Simulation summary

Within r²SCAN+rVV10, a (0001)-oriented surface of rhombohedral BiI3 (R-3) is found to have a surface energy of 0.10 J/m².

CuCsO (Cmcm) (temperature: 900, bands: hse06, carriers: electrons, doping: 19) was studied in AMSET without the carriers' screening of phonons (r²SCAN's bands fitted to HSE06's, with spin-orbit coupling), where its Seebeck coefficient with 10¹⁹ electrons per cm³ at 900 K by AMSET equals -521 μV/K, its peak power factor with electrons at 900 K by AMSET equals 4.1 μW/(cm K²), its peak power factor with electrons at 900 K by AMSET along the best axis equals 6.8 μW/(cm K²), its ratio of the best axis's peak power factor with electrons at 900 K by AMSET to the worst axis's at that doping equals 4.7 and its peak figure of merit with electrons at 900 K for an assumed lattice equals 0.31.

Mn4Sr3BaO12 (P-6m2) was studied in r²SCAN+U, where its largest atomic moment equals 2.54 μB, its magnetisation equals 0.00 T and its lead of parallel spins over the best other order equals -67 meV per magnetic atom.

Mg3Te2I2 (P-3m1) was studied in r²SCAN+rVV10, where its computed Kane energy of the transition across the least direct gap equals 0.80 eV.

WMg2O5 (Cmcm) was studied in HSEsol, where its volume equals 11.8 Å³ per atom.

The (116) surface of Ni3CdZn2Al12 (I41/amd) (no spin) was studied in r2SCAN, where its surface energy equals 1.22 J/m².

Within LDA, a (001)-oriented surface of Ru2HfSc2Y2Ba2As2O8 (I4/mmm) is found to have a surface energy of 0.94 J/m².

Within Boltzmann equation in r²SCAN+U, CuLiO2 (C2/m) (temperature: 300) is found to have a mean lattice thermal conductivity at 300 K by the Boltzmann equation in r2SCAN+U of 15.54 W/(m K), a lattice thermal conductivity in r2SCAN+U at 300 K in the worst direction of 5.81 W/(m K), a ratio of the lattice thermal conductivity in r2SCAN+U at 300 K in the best direction to that in the worst of 5.7, a mean width of the phonons, as a share of their frequency, in r2SCAN+U at 300 K of 3.6 % and a share of the lattice thermal conductivity that is tunnelling between modes at 300 K by the Boltzmann equation in r2SCAN+U of 2.02 %.

La2Si2As2P3H (P21) was studied in r2SCAN, where its density equals 4.49 g/cm³, its energy above competing phases equals 29 meV/atom and its cohesive energy equals 4.36 eV/atom.

Within r²SCAN+U, Pt2PdMnO6 (R3) is found to have a volume of 11.7 Å³ per atom.

Within r2SCAN, Sn2Ir3Sb (P-62m) is found to have a density of 12.96 g/cm³, an energy above competing phases of 109 meV/atom, a cohesive energy of 5.24 eV/atom and a states at Fermi level of 0.39 per eV per atom.

Within r2SCAN, RbBiO3 (R-3) is found to have a density of 6.19 g/cm³, an energy above competing phases of -56 meV/atom and a cohesive energy of 3.57 eV/atom.

Within r2SCAN, VAlSr2O6 (Fm-3m) is found to have a shear modulus of 125 GPa and a Young's modulus of 307 GPa.

Ru2Ta4C (Fd-3m) was studied in r2SCAN, where its net moment equals 0.00 μB per atom.

Within PBEsol, Ga5Ir4P (Pna21) is found to have a shear modulus of 80 GPa and a Young's modulus of 210 GPa.

Li2O (Pnma) was studied in Boltzmann equation in the hybrid HSE06, where its share of the lattice thermal conductivity that is tunnelling between modes at 300 K by the Boltzmann equation in HSE06 equals 31.11 %, its ratio of the best direction's lattice thermal conductivity to the worst's at 300 K by the Boltzmann equation in HSE06 equals 1.18, its lattice thermal conductivity in its worst direction at 300 K by the Boltzmann equation in HSE06 equals 3.50 W/(m K), its mean width of the phonons, as a share of their frequency, at 300 K by the Boltzmann equation in HSE06 equals 7.45 %, its mean lattice thermal conductivity at 300 K by the Boltzmann equation in HSE06 equals 3.84 W/(m K) and its mean lattice thermal conductivity in HSE06 at 300 K in grains of 20 nm equals 3.1 W/(m K).

Cs4BeBiAs (P21/m) was studied in HSE06, where its computed least direct gap equals 1.54 eV and its computed band gap with spin-orbit coupling equals 1.19 eV.

Within Boltzmann equation in r²SCAN+rVV10, with Si's mass set to 118.7, Sn3Ge4Si (P-43m) (temperature: 300, mass of: Si, mass: 118.7) is found to have a share of the lattice thermal conductivity that is tunnelling between modes at 300 K by the Boltzmann equation in r2SCAN, with one element's mass changed of 0.71 %, a share of the heat-carrying phonons' scattering that is by four-phonon collisions at 300 K by the Boltzmann equation in r2SCAN, with one element's mass changed of 12.1 %, a free path beyond which half of the heat is carried at 300 K by the Boltzmann equation in r2SCAN, with one element's mass changed of 336.7 nm, a lattice thermal conductivity along a at 300 K by the Boltzmann equation in r2SCAN, with one element's mass changed of 32.04 W/(m K), a lattice thermal conductivity along b at 300 K by the Boltzmann equation in r2SCAN, with one element's mass changed of 32.04 W/(m K) and a lattice thermal conductivity along c at 300 K by the Boltzmann equation in r2SCAN, with one element's mass changed of 32.04 W/(m K).

Within HSE06+D3, HAsTeO5 (P21/c) is found to have a volume of 12.6 Å³ per atom.

Within rev-vdW-DF2, S2AsCl3 (P-1) is found to have a density of 2.34 g/cm³ and an energy above competing phases of 93 meV/atom.

LaSb3Te7Se2 (C2221) (gap: HSE06, wavelength: 589, thickness: 50) was studied in r²SCAN with independent particles and HSE06's gap, where absorption reaches 1 per μm (remark: by direct transitions alone, 0.11 eV above the indirect gap), where its photon energy at which absorption reaches 1 per μm equals 1.29 eV.

In4LaRbI8 (I-4) was studied in r²SCAN+rVV10, where its net moment equals 0.00 μB per atom.

W2VB6 (R-3m) was studied in r²SCAN+rVV10, where its net moment equals 0.00 μB per atom.

V3LiO8 (P21/m) (temperature: 300) was studied in Boltzmann equation in PET-MAD, on a structure that the potential relaxed and DFT didn't, where its mean width of the phonons, as a share of their frequency, at 300 K by the Boltzmann equation in a learned potential equals 23.07 %.